Computed values

Within r2SCAN+rVV10//rev-vdW-DF2, the reaction Al(CH3CH(CH2)CH3)3* → Al(CH3CH(CH2)CH3)2* + CH3CH(CH2)CH3* on Al-terminated θ-CuAl2(001) (remark: the same calculation in rev-vdW-DF2 missed its lab check; no saddle, as the path falls straight to the products) is found to have an energy barrier of the proposed pathway from the adsorbed reactant of 0.19 eV.
I loss from SiI₂N(CH₃)₂* to give SiIN(CH₃)₂* and I* on the Si-terminated (210) facet of HfSi (axis convention b < c < a) was studied in optB88-vdW//rev-vdW-DF2 (remark: the same calculation in rev-vdW-DF2 missed its lab check; no saddle, as the path falls straight to the products), where its energy barrier of the proposed pathway from the adsorbed reactant equals 0.09 eV.